Calculated properties

Task: estimate the r2SCAN-D4/SMD//B3LYP-D4 with no outer waters result for the binding of Cl⁻ to [YCl(H2O)7]²⁺ in aqueous solution to form [YCl2(H2O)6]⁺ and H2O (remark: the same calculation in ωB97M-V/SMD missed its lab check; the method's mean absolute error on like measurements is 8.8 log units).
Answer: log10 of the binding constant at 25 °C 5.6

Q: What does transition-state theory on r2SCAN+rVV10 give for the reaction O-H* + Hf(OtBu)4 → O-Hf(OtBu)3* + tBuOH (Hf(OtBu)4 = tetrakis(tert-butoxo)hafnium) at a full inhibitor layer of butylphosphonic acid (bound by BuPO3H2 + OH* → PC4H10O3* + H2O; 3.3 per nm²) on non-crystalline HfO2 with 6.7 surface OH groups per square nanometer (1.19 nm² periodic slab, gas held at 10 Pa) (remark: not checked against measurements; crowded by its periodic images; from a constrained structure, not a true saddle; one patch of a glass that a learned potential made; other bonds change too; with estimated vibrations)?
A: The log10 of the prefactor of the reaction from the adsorbed state in s⁻¹ (250 °C) is 8.8 and the log10 of the rate constant of the reaction from the adsorbed state in s⁻¹ (250 °C) is -56.7.

Q: What does RPBE give for diffusion of interstitial nitrogen in Fe (Im-3m) (FM state, at the energy maximum along the 3D migration path, N 4-fold coordinated to Fe)?
A: The Bader charge of N is -1.11 e, the Bader volume of N is 8.1 Å³, the magnetic moment of N is 0.12 μB and the change in total magnetic moment from the perfect crystal is -0.9 μB.

Q: What does r2SCAN+rVV10 give for substrate-free 1L-SnO with one adsorbed Ti atom (remark: a further charge may be stable)?
A: The most stable charge with Fermi level in mid gap is 1 e.

Task: estimate the ωB97M(2)//PBE0-D3(BJ) result for the gas-phase reaction MoI3 + SiH4 → MoHI2 + SiH3I (remark: not checked against measurements).
Answer: reaction enthalpy at 298 K 101.5 kJ/mol

Task: estimate the r2SCAN molecular dynamics result for the recoil ejection of F from the surface of initially bare Si(100), with buckled dimers (p(2×2)), then modified (added F: 5.1 per nm²) (kick along the outward normal to the F atom, which has 1 F-Si bond to the surface and is outermost, 1.18 nm² cell at 0 K, one trajectory after a recoil of 6.887 eV).
Answer: greatest force pulling the F back 4.13 eV/Å, rise of the F at the greatest force 0.53 Å, angle of its flight from the normal (as the F comes clear) 18 degrees, kinetic energy of its lateral motion (as the F comes clear) 0.08 eV, kinetic energy of the slab (as the F comes clear) 0.35 eV and largest displacement in the slab (as the F comes clear) 0.52 Å

Q: What does ωB97M-V/SMD//B3LYP-D4 with 12 explicit outer waters give for [Co(H3SiO4)(OH)(H2O)4] (solvent: water) (octahedral, quartet, ligand bound by 1 O, protonated at O ×3; ligand, in any protonation state: silicate)?
A: The total intrinsic atomic orbital charge on the outer waters is -0.07 e.

Q: What does HSE06 on r2SCAN geometries give for AlN (P6_3mc) (hexagonal wurtzite, (0001)[1-100] shear superimposed on a constant hydrostatic tensile preload of 2 GPa, other stresses relaxed, stress and strain zeroed after preloading) (remark: not checked against measurements)?
A: The ideal shear strength (estimated at r2SCAN's peak strain) is 21.9 GPa.